amorphous oxide of Ga and Zn in the atomic ratio 1:2, Zn atom (neighbours O at 1.89, 1.91 and 1.92 Å; nearest metal Zn at 2.82 Å; 2.14 Å from the defect) at an O vacancy holding one H (charge 0; as H on metal; the missing O was bonded to 1 Ga and 3 Zn; nearest metals Zn at 1.7 Å, Zn at 2.0 Å, Zn at 2.1 Å, Ga at 2.2 Å and Zn at 3.3 Å) by HSE06 on r²SCAN geometries (remark: a learned potential made the glass; this form is never the stable one in HSE06) -> integrated s spin density within the atom's PAW sphere 0.017 electrons, spin-up minus spin-down p occupancy of the atom's PAW sphere 0.030 electrons, d-projected spin population within the atomic PAW sphere 0.016 electrons